[r2SCAN ΔSCF on r2SCAN+rVV10 geometries] bare GaN(10-10), Si atom (in Cl3Si; bonded to 3 Cl, and to N of the surface) of reacted SiCl4 (split into Cl3Si (on Ga and N) and Cl (on Ga)), coverage 1.01 per nm² (remark: not checked against measurements; other products may be lower): core-level Si 2p3/2 binding-energy shift (relative to Si bonded to 4 Cl in gaseous SiCl4) = -1.94 eV, initial-state part of the Si 2p3/2 shift (relative to Si bonded to 4 Cl in gaseous SiCl4) = -0.45 eV, final-state (screening) part of the Si 2p3/2 shift (relative to Si bonded to 4 Cl in gaseous SiCl4) = -1.49 eV
[r2SCAN-D4/SMD//B3LYP-D4 with 12 explicit outer waters] [Sn(C₃H₄N₂)(H₂O)₃]²⁺(aq) + C₃H₄N₂(aq) ⇌ [Sn(C₃H₄N₂)₂(H₂O)₃]²⁺(aq), ligand, in any protonation state: pyrazole (remark: the same calculation in ωB97M-V/SMD missed its lab check; the method's mean absolute error on like measurements is 2.9 log units; a structure keeps a stray imaginary mode): log10 of the binding constant at 25 °C = -2.0
[r²SCAN] Nb at the Σ5 (310)[001] symmetric tilt grain boundary in fcc Ir, one solute atom per 0.94 nm² (remark: only its sign was checked against measurements): Rice-Wang change in the work of separation per solute atom (negative if embrittling) (solute at its most stable site on either fracture surface) = 0.04 eV, change in the work of separation per area (solute at its most stable site on either fracture surface) = 0.01 J/m²
[HSE06 on r2SCAN geometries] amorphous In-Ga-Zn-O (In:Ga:Zn = 3:2:1), In atom (bonded to 5 O at 2.08 to 2.24 Å), melt-quench model no. 6, without defects (remark: such values missed their lab check, which had only other elements; a learned potential made the glass): quadrupole coupling C_Q of ¹¹⁵In = -115 MHz
[PBE0-D3(BJ) on r2SCAN+rVV10 geometries] amorphous La2O3, reaction La-O + H2 → La-H + H-O of one molecule with one La-O bond, at one 2.86 Å bond picked as typical, with the attacked La bonded to 8 O, and the leaving O to 4 La at angles of 92°, 93° and 159° to the bond (remark: a learned potential made the glass; the molecule falls apart with no barrier): computed gap of the cell at Γ (in the product) = 5.25 eV
[RPBE//r2SCAN+rVV10] clean aluminum (111) surface, reaction MoOCl4 → MoOCl3* + Cl* (dissociative adsorption), surface supercell of 1.10 nm² (remark: r2SCAN+rVV10 missed its lab check on barriers; a lower path may exist; a structure isn't fully relaxed; the saddle may be that of another motion): activation barrier (from the adsorbed state) = 0.03 eV, transition-state energy (relative to the separated reactants) = -1.67 eV, reverse barrier = 0.25 eV
[HSE06 on r2SCAN+rVV10 geometries] P21/c monoclinic phase of HfO₂ with Y dopants at 12.5% of cation sites and charge-neutralizing O vacancies at 3.12% of sites, coherent with the (001) plane of the polar phase at -2% biaxial strain, in its own most stable orientation, one SQS supercell (Hf₂₈Y₄O₆₂) (remark: not checked against measurements): energy relative to the polar Pca21 film = -23.0 meV per formula unit
[GGA-PBEsol] Y- and P-codoped o-HfO₂ (Pca2₁), Y at 3.12% and P at 3.12% of the cation sublattice, zero pressure, single Hf₃₀YPO₆₄ SQS realization, lowest switching path found with all atoms free to move independently, 32 f.u. (remark: not checked against measurements; its saddle is one of uniform reversal): switching barrier = 17.3 meV per formula unit
[HSE06 on r2SCAN geometries] amorphous In-Ga-Zn-O (In:Ga:Zn = 1:4:1), O atom (bonded to 1 In and 2 Ga at 1.87 to 2.02 Å), melt-quench model no. 6, without defects (remark: such values missed their lab check; a learned potential made the glass): quadrupole coupling C_Q of ¹⁷O = 6.45 MHz
[GGA-PBEsol] layered hexagonal AlN co-doped with 4.17 cat% In and 4.17 cat% Gd, held flat, zero stress, one Al₄₄In₂Gd₂N₄₈ special quasirandom structure (SQS) (remark: not checked against measurements): energy relative to the wurtzite phase = 210.5 meV per formula unit
[PBEsol on HSE06 geometries] 2H-AlN, Ca-for-Al substitution adjacent to interstitial H, charge +1, spin 1/2, about C1 symmetry, nucleus: Al with 4 N at 1.85 to 1.94 Å, 1.94 Å from the atom with the most spin (remark: the isotropic part lacks core polarization): isotropic ²⁷Al hyperfine coupling a = -15.5 MHz, axial ²⁷Al hyperfine coupling b (A∥ = a + 2b) = 0.73 MHz
[HSE] 4H-SiC, Ge-for-Si substitution adjacent to an O-for-C substitution, 4H polytype, charge +1, spin 1/2, on the hexagonal site of C and the quasi-cubic site of Si, about Cs symmetry, nucleus: Si with 4 C at 1.87 to 1.89 Å, 2.96 Å from the atom with the most spin, mean of 2 alike (remark: the isotropic part lacks core polarization): isotropic ²⁹Si hyperfine coupling a = -33.5 MHz, axial ²⁹Si hyperfine coupling b (A∥ = a + 2b) = -1.84 MHz
[HISS] rutile GeO₂, Pt-for-Ge substitution, total spin moment of 1 μB in the +1 charge state and 0 μB in the 0 charge state (remark: this method missed its lab check): transition level above valence band (+1/0) = 0.75 eV, transition level below conduction band (+1/0) = 4.29 eV
[rev-vdW-DF2] Rh_6 cluster on α-cristobalite SiO₂(101) with 4.9 single silanols per nm², most stable structure located, not reacted with the substrate (remark: the same calculation in r2SCAN+rVV10 missed its lab check; may include a change of the surface itself; the intact adatom is only metastable; rests on an intact structure that is metastable against reacting with the surface): energy to detach one atom as an isolated adatom = 2.83 eV
[r2SCAN-D4/SMD//B3LYP-D4] breaking of the Sc-N bond in a cluster model of ScN, Sc(OH)₂(H₂O)-NHSc(OH)₂(H₂O), on reaction with OH⁻ in the aqueous phase, 3 additional explicit water molecules, 1 M etchant, hydrolysis (remark: this method missed its lab check; includes the metal's uptake of water; the metal may hold too few waters; forms with a further bridge, which can be much lower, were left out): Gibbs energy of the product complex relative to the separated reactants (25 °C) = -146.6 kJ/mol
[DD-PBE0 on HSE06 geometries] zircon-type HfSiO₄, Ti-for-Hf substitution, charge -2, spin 1, about Cs symmetry, nucleus: O with 1 Si at 1.59 Å, 1 Hf at 2.00 Å and 1 Ti at 2.71 Å, 2.71 Å from the atom with the most spin: isotropic ¹⁷O hyperfine coupling a = -15.2 MHz, axial ¹⁷O hyperfine coupling b (A∥ = a + 2b) = -1.54 MHz, quadrupole coupling eQVzz/h of ¹⁷O = -3.73 MHz, net spin on the atom (in its Voronoi cell) = 0.030 electrons
[HSE] ZnGaInO₄ [P2/m], Mn-for-Ga substitution, Ga and Zn ordered in rows, charge -1, spin 5/2, about Cs symmetry, nucleus: Mn with 5 O at 2.06 to 2.27 Å, part of the defect and with the most spin: net spin on the atom (in its Voronoi cell) = 4.633 electrons, net s spin on the atom (in its PAW sphere) = 0.021 electrons, net p spin on the atom (in its PAW sphere) = 0.038 electrons, net d spin on the atom (in its PAW sphere) = 4.472 electrons
[r²SCAN] am-Ga₂O₃, O atom (bonded to 3 Ga; 2.66 Å from the defect) at an O vacancy with one H 2.4 Å away (charge -1; as H on metal; the missing O was bonded to 4 Ga; the metals nearest to the vacant site are Ga at 1.2 Å, Ga at 1.5 Å, Ga at 3.2 Å, Ga at 3.4 Å and Ga at 3.4 Å) (remark: such values missed their lab check; a learned potential made the glass; metals trap two of the electrons): quadrupole coupling C_Q of ¹⁷O = 6.20 MHz, field-gradient asymmetry η = 0.19
[DD-r2SCAN] Cu₂O [Pn3̄m], vacant O site adjacent to interstitial H, lowest-energy configuration for each charge state (remark: not checked against measurements): lowest principal value of the elastic dipole (positive if it expands the crystal) (charge -1, Fermi level at the valence band top) = -14.7 eV, middle principal value of the elastic dipole (positive if it expands the crystal) (charge -1, Fermi level at the valence band top) = -12.9 eV, highest principal value of the elastic dipole (positive if it expands the crystal) (charge -1, Fermi level at the valence band top) = -12.4 eV
[HSE] V_O defect in amorphous In-Mg oxide, In/Mg = 5/1, average over 10 sites with 3 In + 1 Mg around the O site, E_F at the CBM, relative to ½O₂ (remark: a learned potential made the glass; not checked against measurements): formation energy (charge +2) = 2.39 eV
[DD-PBE0] Si self-diffusion along the Σ3 (111)[1-10] symmetric tilt grain boundary in diamond-cubic Si, charge 0 (remark: not checked against measurements; its electronic state is unsure; a filled level lies in the conduction band, so the defect's own charge may not be the cell's; not relaxed in its magnetic state): activation energy in the easiest direction minus the bulk's = -0.31 eV
[r2SCAN-D4//ωB97X-D3(BJ)] gas-phase dissociative ionization e⁻ + Hf(OMe)4(NMe3) → Hf(OMe)3(NMe3)⁺ + OCH3 + 2 e⁻ (remark: not checked against measurements): thermochemical threshold energy at 0 K = 8.81 eV
[LAK on r2SCAN geometries] amorphous In-Ga-Zn-O (In:Ga:Zn = 2:1:2), Ga atom (bonded to 5 O; 3.90 Å from the defect) at an O vacancy holding two H (charge +2; as one H on metal and a hydroxyl; the missing O was bonded to 2 In and 1 Zn; nearest metals In at 1.8 Å, Zn at 2.5 Å, Zn at 2.7 Å, In at 2.8 Å and Zn at 3.2 Å) (remark: such values missed their lab check; a learned potential made the glass; the structure isn't a minimum in HSE06; includes a lasting rearrangement of the glass): quadrupole coupling C_Q of ⁷¹Ga = -17.5 MHz
[GGA-PBEsol] La-substituted polar orthorhombic ZrO₂ with La on 6.25% of cation sites and 1.56% of the O sites vacant to compensate it, coherent with the (001) plane of the polar phase at +3% biaxial strain, in its own most stable orientation, one SQS supercell (Zr₃₀La₂O₆₃) (remark: not checked against measurements): shortest edge of the pseudocubic cell = 4.988 Å, middle edge of the pseudocubic cell = 5.228 Å, longest edge of the pseudocubic cell = 5.443 Å
[DD-RSH-CAM] AlGa₃P₄ [P4̄3m], Ti-for-Al substitution, alloy with an ordered atomic arrangement (remark: this method missed its lab check on levels): zero phonon line (hole capture at charge -1) = 1.70 eV, relaxation energy (hole capture at charge -1) = 0.13 eV, mean phonon energy (hole capture at charge -1) = 36 meV, lower bound on the Huang Rhys factor (hole capture at charge -1) = 3.5, classical barrier to nonradiative capture (hole capture at charge -1) = 4.82 eV, emission peak if radiative (hole capture at charge -1) = 1.57 eV
[optB88-vdW//rev-vdW-DF2] reaction SiBr₂I* → SiBrI* + Br* on Si-terminated ZrSi₂(021) (axes c < a < b) (remark: not checked against measurements): reaction energy (each species adsorbed separately) = -0.80 eV
[DD-RSH-CAM] ceria (CeO2) [Fm-3m], interstitial Pt (remark: a lower state may be missing; spin-orbit coupling matters here, and is left out; less sure for a partly filled d or f shell; r2SCAN misplaces the host's 4f levels; this method missed its lab check): transition level above valence band (+5/+4) = 0.62 eV, transition level below conduction band (+5/+4) = 4.51 eV, transition level above valence band (+4/+2) = 2.11 eV, transition level below conduction band (+4/+2) = 3.03 eV
[B2GP-PLYP-D3(BJ)//ωB97X-D3(BJ)] gaseous BMe2(dmae), name: (2-dimethylaminoethoxy)dimethylborane (remark: not checked against measurements): vertical ionization energy = 8.68 eV, adiabatic ionization energy (the cation is in loosely held pieces) = 7.55 eV
[HSE] tetragonal SrTiO3 [I4/mcm], Os on Ti's site, charge +2, spin 1, about C1 symmetry, nucleus: O with 1 Os at 1.96 Å, 1 Ti at 1.98 Å and 2 Sr at 2.74 to 2.75 Å, 1.96 Å from the atom with the most spin (remark: some of the distortion may be the host's own): isotropic ¹⁷O hyperfine coupling a = -1.91 MHz, axial ¹⁷O hyperfine coupling b (A∥ = a + 2b) = 4.61 MHz, quadrupole coupling eQVzz/h of ¹⁷O = -4.46 MHz, field-gradient asymmetry η = 0.02, net spin on the atom (in its Voronoi cell) = 0.114 electrons, net s spin on the atom (in its PAW sphere) = 0.001 electrons
[r2SCAN with half a core hole] amorphous InGaO_x (In/Ga = 3/1), O atom (of those within 4 Å) whose 1s level changes most at an O vacancy (charge 0) (remark: such values missed their lab check; a learned potential made the glass; some sites may ionize in a larger cell; some sites aren't minima in HSE06; some sites include a lasting rearrangement of the glass): centroid of the O K-edge absorption (over 528 to 548 eV, with 1 eV broadening, calibrated to ZnO's measured peak, mean over the 5 sites where it's bonded to 4 In) = 537.97 eV, centroid of the O K-edge absorption (over 528 to 548 eV, with 1 eV broadening, calibrated to ZnO's measured peak, mean over the 3 sites where it's bonded to 1 In and 2 Ga) = 539.13 eV, shift of the onset of the O K-edge absorption (relative to the same atom without the defect, mean over 28 sites) = -0.43 eV, shift of the onset of the O K-edge absorption (relative to the same atom without the defect, lowest of 28 sites) = -1.16 eV, shift of the onset of the O K-edge absorption (relative to the same atom without the defect, highest of 28 sites) = 0.55 eV, scatter (1σ) of the shift of the onset of the O K-edge absorption (over 28 sites) = 0.37 eV
[rev-vdW-DF2] NH2NH adsorbed on Mo(110) precovered with 7.1 CO per nm², 1.12 nm² cell (remark: this method missed its lab check on clean surfaces): formation energy (against NH3(g) and H2(g)) = -0.61 eV, change in adsorption energy from the clean surface (positive if weaker) = -0.23 eV
[HSE] AlN (wurtzite), Sr content 25% and Sn content 25% of cation sites, zero stress, one Al₂₄Sr₁₂Sn₁₂N₄₈ special quasirandom structure (SQS) (remark: this method missed its lab check): computed band gap (counting any defect levels) = 1.11 eV